splitting of the SiHF-Si bond by H2O at a (100)-type edge atom of a water-solvated ten-atom silicon cage with dangling bonds saturated by hydrogen, +3 explicit H2O, pure H2O, associative; r2SCAN-D4/SMD//B3LYP-D4 (remark: this method missed its lab check; the change with temperature is unreliable); log10 of the Eyring rate per bond in s⁻¹ (80 °C, in pure water): 0.9; log10 of the Eyring rate per bond in s⁻¹ (160 °C, in pure water): 1.6
diffusion of the Al vacancy along the coincidence interface of IrAl(110) with Ta-terminated WC-type TaN(0001), 9:16 lattice match, 5.9° rotation, strains of -0.4% and -4.2% in TaN; DFT (PBEsol) (remark: the same calculation in r2SCAN missed its lab check; an idealized interface; the vacancy's energy stays off the bulk's even in the second layer); segregation energy from the same defect in bulk IrAl (negative if bound): 0.87 eV
Ge_2O≡Ge dangling bond near the Ge(001)/GeO2 interface, 0.9 Å into the Ge from interface 1, total charge +1, reaction: Ge-H + H in a bond of the channel → bare Ge + H2; HISS + transition-state theory with a kT/h prefactor (remark: one path at one site in one model; more than one step, with one saddle converged; not checked against measurements); log10 of the zero-point-corrected forward rate per second (at 125 °C): -4.0; log10 of the zero-point-corrected forward rate per second (at 400 °C): 3.1; log10 of the zero-point-corrected reverse rate per second (at 125 °C): -2.7; log10 of the zero-point-corrected reverse rate per second (at 400 °C): 3.9
alpha-Al2O3 (space group R-3c), interstitial W atom (W_i), most stable geometry for each charge state; HSE06 hybrid DFT (remark: the same atoms are lower as another defect; a doubtful state; the supercell may bias an open shell's anisotropy; not checked against measurements); transition level above the valence band top at a hydrostatic volume change of -1.5% (+4/+2): 3.225 eV; transition level above the valence band top at a hydrostatic volume change of +1.5% (+4/+2): 3.321 eV; transition level above the valence band top at -2% biaxial strain in the (001) plane (+4/+2): 3.139 eV; transition level above the valence band top at +2% biaxial strain in the (001) plane (+4/+2): 3.171 eV; transition level above the valence band top at -1% strain under uniaxial stress along [100] in the most favourable orientation (+4/+2): 3.250 eV; transition level above the valence band top at +1% strain under uniaxial stress along [100] in the most favourable orientation (+4/+2): 3.255 eV
CoSi2(111) (bare, Si-Co-Si termination), C atom (in C2CoNO3; bonded to O and Co; one of 2 alike) of reacted Co(CO)3(NO) (split into C2CoNO3 (on Co and Si) and CO (on Co)), adsorbed at a surface density of 0.91 × 10¹⁴ per cm²; PBEsol ΔSCF on r2SCAN+rVV10 geometries (remark: its lab check passed, but had no case like this; other products may be lower); core-level C 1s binding energy (from the Fermi level, calibrated to one measured line): 286.40 eV
sandwich of non-crystalline Al2O3 between TiN(001) slabs (oxygen content raised by 5.2 atoms per nm²), O atom (bonded to 2 Al at 1.83 to 1.89 Å and 1 La at 2.39 Å; bonded to the added La; 4.2 Å into the amorphous Al2O3 from the electrode's outer plane) at La on Al's site (3.6 Å into the amorphous Al2O3 from the electrode's outer plane) in a stack; PBEsol ΔSCF on r2SCAN geometries (remark: atoms' shifts narrowly missed their lab check; one small model of the interface; the stack has a lower, rebuilt form; includes a wider rearrangement of the stack; atoms move off their sites; the oxide's binding energies are probably too high); core-level O 1s binding energy (from the Fermi level, calibrated to one measured line): 529.98 eV
Ge in place of Zr at the 180° domain wall on (010) in polar orthorhombic (Pca21) ZrO2, with the tetragonal pattern kept and the polar layers in register, charge 0, defect at (0, 0, 0) of the non-polar parent's cell, one defect per 54 Å² of wall; r2SCAN+rVV10; shortest bond of Ge (at its best place at the wall): 1.80 Å; Bader charge of Ge (at its best place at the wall): 2.49 e; shortest bond of Ge (in its preferred domain): 1.85 Å; Bader charge of Ge (in its preferred domain): 2.51 e
H2PO4⁻-promoted hydrolytic scission of the Si–N bond of the Si3N4 model cluster SiF3-N(SiH3)2 in water, associative attack at 1 molar etchant, with 3 more water molecules included explicitly; PBE0-D3(BJ)/SMD//B3LYP-D4 (remark: this method missed its lab check; the change with temperature is unreliable; another path, with a much lower barrier, may be taken instead; ωB97M-V's Si-N barriers are far below those from measured etch rates); log10 of the Eyring rate per bond in s⁻¹ (80 °C, 1 mol/L of etchant): 5.4; log10 of the Eyring rate per bond in s⁻¹ (160 °C, 1 mol/L of etchant): 5.0
bilayer model 2 of a-SiO2 on top of a-InGaZnO4, model's 12 Ga atoms bonded to five O in the amorphous InGaZnO4 in a stack; PBEsol on HSE06 geometries (remark: atoms' shifts narrowly missed their lab check; one small model of the interface); mean initial-state Ga 2p binding-energy shift (relative to the mean line inside the amorphous InGaZnO4): 0.03 eV; lowest initial-state Ga 2p binding-energy shift (relative to the mean line inside the amorphous InGaZnO4): -0.20 eV; highest initial-state Ga 2p binding-energy shift (relative to the mean line inside the amorphous InGaZnO4): 0.35 eV
Cu(111) + adatom, added Cu atom (originally bonded to 3 Cu) carrying 1 Cl and 1 PF3, lateral cell area of 1.37 nm²; r2SCAN+rVV10; Bader charge of the Cu atom: 0.31 e; total Bader charge of the ligands: -0.54 e; outward displacement of the Cu atom: 0.11 Å; length of the Cu atom's shortest bond to the surface: 2.46 Å; number of the Cu atom's remaining bonds to the surface: 3
F-43m phase of SiGe with N-for-Ge substitution at 6.25% of the Ge positions (doping level 1.5×10²¹ cm⁻³), periodically doped ordered alloy, neutral dopants in the 3m-symmetric configuration, cell held at the pristine r2SCAN size and shape, no spin-orbit interaction; r2SCAN meta-GGA (remark: not checked against measurements; another form is close in energy, and other methods may prefer it; one dopant per cell can't show mixed charge states); number of free carriers per dopant in the host's bands: 0.00
near-interface N_O plus F in an a-Al2O3/a-InGaZnO4 stack, distance from interface 1 into the amorphous InGaZnO4: 0.2 Å; r2SCAN meta-GGA (remark: one site in one model; includes a wider rearrangement of the stack; its depth differs with its charge; not checked against measurements); passivation reaction energy (negative if exothermic) exchanging atoms with F2 molecules (Fermi level at mid-gap of amorphous InGaZnO4): -4.74 eV; passivation reaction energy (negative if exothermic) from HF, releasing 1/2 H2 (Fermi level at mid-gap of amorphous InGaZnO4): -1.92 eV
CH adsorbed on Ru(0001); RPBE//rev-vdW-DF2 (remark: the same calculation in rev-vdW-DF2 missed its lab check); formation energy (against CH4(g) and H2(g)): 0.87 eV
a-InGaZnO4 at a low density of 5.24 g/cm³, O atom (neighbours Ga at 1.84 Å (which has 4 O), Ga at 1.88 Å (4 O), In at 2.24 Å (6 O); 3.07 Å from the defect) at an O vacancy holding one H (charge -1; as H on metal; the missing O was bonded to 1 In and 2 Zn; nearest metals Zn at 1.9 Å, In at 2.4 Å, Zn at 2.8 Å, Ga at 3.2 Å and Ga at 3.4 Å); r2SCAN meta-GGA (remark: not checked against measurements; a learned potential made the glass; metals trap two of the electrons, and in HSE06 such forms are almost never as stable as charge +1; without the cell's charged background, about 0.2 eV higher per unit of positive charge; with the core hole its sign may differ); initial-state O 1s binding-energy shift (relative to its element's mean in the defect-free film): 0.27 eV; initial-state O 1s binding-energy shift (relative to the same atom without the defect): -0.60 eV
8-formula-unit perovskite SrTiO3 cell containing 1 Mg in place of Ti and 1 vacant O site, stress-free P1 cell, most stable ordering found, pseudocubic frame with a ≤ b ≤ c; DFT (PBEsol) (remark: the same calculation in PBEsol on the r2SCAN+rVV10 structure missed its lab check); optical permittivity along a: 5.67; optical permittivity along b: 5.66; optical permittivity along c: 5.70
clean TiN(100) surface, reaction [C2H5O]* + MoO2Cl2 → Cl* + [C2H5O]MoO2Cl at a full inhibitor layer of ethanol (bound by EtOH → C2H5O* + ½ H2; 6.7 per nm²), 1.78 nm² periodic slab, gas held at 10 Pa; transition-state theory on optB88-vdW//r2SCAN+rVV10 (remark: not checked against measurements; its electronic state is in doubt; the adsorbed precursor is ionized, so this holds only at about one per cell; with estimated vibrations); log10 of the net rate per site in s⁻¹, ignoring competing reactions (250 °C): -12.3; log10 of the net rate per site in s⁻¹, ignoring competing reactions (400 °C): -10.0; log10 of the net rate per site in s⁻¹, ignoring competing reactions (550 °C): -8.5